{"compound": "ordered Mo0.5W0.5O3", "space_group": "P4mm, #99", "method": "GGA-PBEsol", "cell volume per atom [Å3/atom]": 14.0}